DFT results

Ti4MoAl3 (Cm) | r2SCAN+D3(BJ)-ATM | density of states within about 0.4 eV of the Fermi energy: 0.767 states/eV per atom
Al2AsSb (R-3m, no. 166), Bi atom occupying a Sb lattice site, substituted fraction x = 1/13 | AM05 | density of states within about 0.4 eV of the Fermi energy: 0.362 states/eV per atom
Ir5Co9 (P3m1, no. 156), Au atom occupying an Ir lattice site (site 3 of 5), doped with 20% gold | DFT-r2SCAN | density of states within about 0.4 eV of the Fermi energy: 0.840 states/eV per atom | spin polarization near EF: -44.96 % | total magnetic moment per cell: 19.67 Bohr magnetons | largest local spin magnetic moment μ_spin: 2.108 Bohr magnetons
Sc2Pt8As (P4/mmm, no. 123), P atom occupying an As lattice site, substituted fraction x = 1/4 | DFT-r2SCAN | density of states within about 0.4 eV of the Fermi energy: 0.391 states/eV per atom
SrMgPdZn (R3m) | r2SCAN+SOC | density of states within about 0.4 eV of the Fermi energy: 0.473 states/eV per atom
V2W3CN4 (Amm2), O substituting for N (site 3 of 4), 1 in 20 | HISS (remark: doubtful: the average over energy may be far from the value at the Fermi level itself, and can even change the other way) | density of states within about 0.4 eV of the Fermi energy: 0.322 states/eV per atom
Yb2CN2O2 (P-3m1, no. 164) | DFT-r2SCAN | density of states within about 0.4 eV of the Fermi energy: 2.837 states/eV per atom
Sc3Cu2Ga9 (Immm, no. 71), neutral interstitial Cu, 42 atoms per supercell | DFT-PBEsol | density of states within about 0.4 eV of the Fermi energy: 0.330 states/eV per atom
CrCo5As (P4/mmm, no. 123), neutral As on the Co site (12-fold site), 28 atoms per supercell | DFT-r2SCAN (remark: doubtful: the cells may be in different spin or electronic states, so their differences needn't come from the stated change) | density of states within about 0.4 eV of the Fermi energy: 0.926 states/eV per atom | spin polarization near EF: 33.76 % | total magnetic moment per cell: 5.674 Bohr magnetons | largest local spin magnetic moment μ_spin: 1.922 Bohr magnetons
Ti5In (P-62m, no. 189), neutral Ti vacancy (next to 2 In and 10 Ti), 36 atoms per supercell | DFT (LDA) | density of states within about 0.4 eV of the Fermi energy: 1.229 states/eV per atom
VAgGa (P4/nmm) | optPBE-vdW | density of states within about 0.4 eV of the Fermi energy: 0.527 states/eV per atom
Ca2Rh3As (R-3m, no. 166), neutral H at an interstitial site, 24 atoms per supercell | DFT-HSE06 | density of states within about 0.4 eV of the Fermi energy: 0.363 states/eV per atom
BaCaBi (P4/nmm, no. 129) | DFT-HSE06 | density of states within about 0.4 eV of the Fermi energy: 1.076 states/eV per atom | isotropic shear modulus μ (Hill approximation): 10.97 GPa | isotropic Young's modulus in the Voigt–Reuss–Hill (VRH) scheme: 28.16 GPa | elastic modulus C11: 42.56 GPa | elastic modulus C12: 16.71 GPa | elastic modulus C13: 13.08 GPa
TaNbVC2 (R3m, no. 160), P atom occupying a C lattice site (next to 3 Ta and 3 V), substituted fraction x = 1/14 | vdW-DF3-opt2 | density of states within about 0.4 eV of the Fermi energy: 0.488 states/eV per atom
TiMoS4 (P-6m2, no. 187), Nb atom occupying a Ti lattice site, doped with 25% niobium | rev-vdW-DF2 (remark: doubtful: the average over energy may be far from the value at the Fermi level itself, and can even change the other way) | density of states within about 0.4 eV of the Fermi energy: 0.331 states/eV per atom
AuCu I | PBEsol+D3 | density of states within about 0.4 eV of the Fermi energy: 0.286 states/eV per atom
Ti2Ta2C3 (P-1, no. 2), Sn atom occupying a Ta lattice site, substituted fraction x = 1/8 | DFT-HSE06 | density of states within about 0.4 eV of the Fermi energy: 0.244 states/eV per atom
Sr4AuZn3 (Pmm2, no. 25), neutral Xe at an interstitial site, 32 atoms per supercell | DFT-PBEsol | density of states within about 0.4 eV of the Fermi energy: 0.766 states/eV per atom
A15 Ti3Ir | AM05 | density of states within about 0.4 eV of the Fermi energy: 1.334 states/eV per atom
Co7B3 (P63mc, no. 186) | DFT-PBEsol | density of states within about 0.4 eV of the Fermi energy: 1.007 states/eV per atom | spin polarization near EF: -54.45 % | largest local spin magnetic moment μ_spin: 1.181 Bohr magnetons
YCuIn5 (P4/mmm, no. 123), neutral Cu on the In site (12-fold site), 28 atoms per supercell | DFT-r2SCAN | density of states within about 0.4 eV of the Fermi energy: 0.405 states/eV per atom
Pd4Te5S3 (P3m1, no. 156), neutral Pd vacancy (site 4 of 4), 36 atoms per supercell | DFT-HSE06 | density of states within about 0.4 eV of the Fermi energy: 0.384 states/eV per atom
Zr2CrIr2CuAl2 (P-4m2), neutral Cr-on-Cu antisite, 32-atom cell | DFT-r2SCAN | density of states within about 0.4 eV of the Fermi energy: 0.316 states/eV per atom | spin polarization near EF: 55.19 % | total magnetic moment per cell: 16.98 Bohr magnetons | largest local spin magnetic moment μ_spin: 3.485 Bohr magnetons
Y5Ge6 (Cmmm, no. 65), Ga atom occupying a Ge lattice site (9-fold site), doped with 8.33% gallium | DFT-HSE06 (remark: doubtful: the cells may differ in a second way, such as a distortion that only some of them made, so their differences needn't come from the stated change) | density of states within about 0.4 eV of the Fermi energy: 0.342 states/eV per atom